Simulation summary

Within r2SCAN+rVV10, SrCaIn2Br6 in R3 is found to have a hole eff. mass (ab plane) of 4.0 mₑ and a m*_h,∥c of 5.1 mₑ. SnGe2F6 in C2/c was studied in r2SCAN+rVV10, where its hole effective mass perpendicular to the ab plane equals 1.1 mₑ, its a-axis hole effective mass equals 2.5 mₑ and its hole effective mass along [010] equals 12 mₑ. LiTlSe2 in I-42d was studied in r2SCAN+rVV10, where its hole eff. mass (ab plane) equals 0.88 mₑ and its m*_h,∥c equals 0.91 mₑ. Within r2SCAN meta-GGA, NaClO4·H2O in C2/c is found to have a hole effective mass along [010] of 3.5 mₑ and a m_h at 19° to the (100) plane normal of 15 mₑ. Cs2AgPdCl5 in P4/mmm was studied in r2SCAN+rVV10, where its hole eff. mass (ab plane) equals 0.46 mₑ and its m*_h,∥c equals 0.67 mₑ. Within r2SCAN meta-GGA, La2O2Te in P63/mmc is found to have a hole eff. mass (ab plane) of 0.65 mₑ and a m*_h,∥c of 3.0 mₑ. Within r2SCAN+U, Ra2MnF6 in P-3m1 is found to have a hole eff. mass (ab plane) of 11 mₑ. Within r2SCAN+rVV10, C8H12I2 in C2/c is found to have a m_h at 2° to the (100) plane normal of 1.8 mₑ, a hole effective mass along [010] of 2.5 mₑ and a hole effective mass at 2° from the c axis of 8.8 mₑ. Fr2Sb3 in Fmmm was studied in r2SCAN+rVV10, where its hole effective mass along [010] equals 0.32 mₑ, its m*_h,∥c equals 0.76 mₑ and its a-axis hole effective mass equals 1.2 mₑ. Within r2SCAN meta-GGA, Na5WO4N in Cmc21 is found to have an a-axis hole effective mass of 8.9 mₑ, a m*_h,∥c of 13 mₑ and a hole effective mass along [010] of 40 mₑ. Within r2SCAN meta-GGA, Sc7BCl12 in R3 is found to have a hole eff. mass (ab plane) of 10 mₑ and a m*_h,∥c of 7.3 mₑ. Within r2SCAN+rVV10, C30H22Cl4CuN8O4 in P-1 is found to have a hole mass m_h at 17 degrees from [1−10] of 49 mₑ. Within r2SCAN+rVV10, NbO2I in Pnma is found to have a m*_h,∥c of 0.45 mₑ, a hole effective mass along [010] of 1.7 mₑ and an a-axis hole effective mass of 2.5 mₑ. Within r2SCAN meta-GGA, ZnSnP2 in P-4m2 is found to have a hole eff. mass (ab plane) of 0.38 mₑ and a m*_h,∥c of 0.42 mₑ. BaTcH9 in P63/mmc was studied in r2SCAN meta-GGA, where its hole eff. mass (ab plane) equals 1.3 mₑ and its m*_h,∥c equals 0.88 mₑ. Within r2SCAN+U, Sr4CoTaO8 in Cmmm is found to have an a-axis hole effective mass of 0.99 mₑ, a hole effective mass along [010] of 1.9 mₑ and a m*_h,∥c of 24 mₑ. Within r2SCAN+U+rVV10, VF4 in Pmna is found to have an a-axis hole effective mass of 3.8 mₑ and a m*_h,∥c of 46 mₑ. Within r2SCAN+rVV10, Cs2RbTaPo4 in I-42m is found to have a hole eff. mass (ab plane) of 0.88 mₑ and a m*_h,∥c of 1.1 mₑ. Within r2SCAN+rVV10, RbS2 in I-42d is found to have a hole eff. mass (ab plane) of 19 mₑ and a m*_h,∥c of 2.4 mₑ. Within r2SCAN+rVV10, C6H5F3N2OS in Pnma is found to have a m*_h,∥c of 6.0 mₑ and a hole effective mass along [010] of 15 mₑ. CsTlGeOS2 in C2/m was studied in r2SCAN+rVV10, where its hole effective mass along [010] equals 0.45 mₑ, its m_h* normal to the bc plane equals 2.4 mₑ and its m*_h,∥c equals 7.3 mₑ. Within r2SCAN+rVV10, K2CuTaS4 in Fddd is found to have an a-axis hole effective mass of 1.1 mₑ, a hole effective mass along [010] of 4.0 mₑ and a m*_h,∥c of 21 mₑ. Na2AgMgBr5 in Cmc21 was studied in r2SCAN+rVV10, where its m*_h,∥c equals 1.9 mₑ, its a-axis hole effective mass equals 3.7 mₑ and its hole effective mass along [010] equals 8.8 mₑ. Within r2SCAN meta-GGA, Ca2CuFeO3S in P4/nmm is found to have a hole eff. mass (ab plane) of 1.1 mₑ. Within r2SCAN+rVV10, Cs3Ho3PuS8 in R-3m is found to have a hole eff. mass (ab plane) of 1.3 mₑ and a m*_h,∥c of 10 mₑ. Within r2SCAN meta-GGA, K3SrF7 in Cm is found to have a hole mass m_h at 7 degrees from [10−1] of 23 mₑ and a hole mass m_h at 13 degrees from [101] of 45 mₑ. Within r2SCAN+rVV10, LuTiO3I in C2/m is found to have a hole effective mass along [010] of 0.28 mₑ, an effective hole mass along a direction 3° from the a axis of 12 mₑ and a hole effective mass at 3° from the c* axis of 40 mₑ. Within r2SCAN+rVV10, Ga2Te2Se in Cc is found to have a hole effective mass at 7° from the c axis of 0.50 mₑ, a m_h at 7° to the (100) plane normal of 0.94 mₑ and a hole effective mass along [010] of 1.9 mₑ. Ra3ZnNb2O9 in P-3m1 was studied in r2SCAN meta-GGA, where its hole eff. mass (ab plane) equals 1.9 mₑ and its m*_h,∥c equals 2.2 mₑ. Within r2SCAN+rVV10, PbMgSn2Cl8 in P2/m is found to have a hole mass m_h at 19 degrees from [101] of 0.47 mₑ, a hole mass m_h at 21 degrees from [10−1] of 2.5 mₑ and a hole effective mass along [010] of 2.8 mₑ. Na2MgSi in P63/mmc was studied in r2SCAN meta-GGA, where its hole eff. mass (ab plane) equals 0.42 mₑ and its m*_h,∥c equals 25 mₑ. Sr2PtIrO6 in C2/m was studied in r2SCAN meta-GGA, where its hole effective mass at 4° from the c axis equals 0.59 mₑ, its hole effective mass along [010] equals 4.2 mₑ and its m_h at 4° to the (100) plane normal equals 6.8 mₑ.